Calculated properties

TiSi31 in I-43m, no. 217 by r²SCAN → magnetic moment per atom 0.00 Bohr magnetons per atom
NiPdTe2Se2 in Pm, no. 6 by r2SCAN+rVV10 → formation energy per atom -0.31 eV atom⁻¹
Ba4SbTe2Br in I4/mmm by HSE → calculated minimum vertical gap between the valence and conduction bands 1.17 eV, bandgap calculated with spin–orbit coupling (SOC) 1.01 eV
Cd2SiS4 in Pnma, no. 62 by r2SCAN+rVV10 → magnetic moment per atom 0.00 Bohr magnetons per atom
ordered TlIn0.75Al0.25S2 in Cc, no. 9 by HSE → calculated electronic band gap 2.51 eV
Zn23Be2S24 in Cm, (031) surface by r²SCAN (remark: may be polar) → surface energy 0.74 J/m2
Ba8Cu3(HAsO4)(AsO4)6(SO4) in P1, no. 1 by r2SCAN+U → V/N 17.2 Å3/atom
LaCuGeN in P4/nmm, no. 129 by r²SCAN → magnetic moment per atom 0.00 Bohr magnetons per atom
Ba2SrBeO4 in P21/c, (001) surface by band alignment in G0W0 (on r2SCAN's bands) (remark: about 1.4 eV more on a face of like energy) → E_vac − E_VBM (G0W0, lowest-energy surface) 3.42 eV, E_vac − E_CBM (G_0W_0) -1.46 eV
BaIr4Bi12 in Im-3 by r²SCAN → V/N 28.0 Å3/atom
ScAlSe3 in Pnma, no. 62 by DD-RSH-CAM with spin-orbit coupling → calculated electronic band gap 3.22 eV
NbNi6Al in Fm-3m, no. 225 by r²SCAN → V/N 11.5 Å3/atom
MgThN2 in R-3m, no. 166 by r2SCAN+rVV10 → rigidity modulus 48 GPa, Young's modulus of elasticity 129 GPa
K2W2O7 in P21212 by r²SCAN → magnetic moment per atom 0.00 Bohr magnetons per atom
KCa7GaSn6Te7O42 in P3, no. 143 by r2SCAN+rVV10 → formation energy per atom -1.98 eV atom⁻¹
Ba3CaLaFe5O13 in P4/mmm, no. 123 by r2SCAN+U → density ρ 5.86 g/cm³, formation energy with respect to competing phases 13 meV per atom
ScSbO3 in Pnma, no. 62 by r²SCAN → ε∞ (r2SCAN) 5.72
K8Sr8PbSn7HCl38F in P1, no. 1 by r²SCAN → density ρ 3.27 g/cm³, formation energy with respect to competing phases 34 meV per atom, energy of cohesion 3.62 eV atom⁻¹
Ta2WCo3Ga2As in C222, no. 21 by r²SCAN → calculated electronic band gap 0.85 eV
La10Mg5Ga2Ge3O29 in P1 by r2SCAN+U → density ρ 6.52 g/cm³, formation energy with respect to competing phases 35 meV per atom
YCu3S3 in R-3, no. 148, element: Cu, temperature: 600, vacancies: 0 by PET-MAD corrected by r2SCAN, by classical dynamics (remark: from simulated cells that differ widely) → log Cu tracer diffusivity (or upper bound) in the defect-free crystal at 600 K -7.96 log₁₀ of cm²/s, log₁₀ σ_Cu (ionic, 600 K, perfect crystal, MD with DFT-corrected potential, value or upper limit) -3.41 S/cm
MgAgAs-type LuPtSb by HSE → calculated minimum vertical gap between the valence and conduction bands 0.42 eV, bandgap calculated with spin–orbit coupling (SOC) 0.21 eV
SrGa2Se4 in Fddd, no. 70 by HSE → calculated electronic band gap 3.07 eV
PdTe3 in R-3m by r²SCAN → rigidity modulus 17 GPa, Young's modulus of elasticity 46 GPa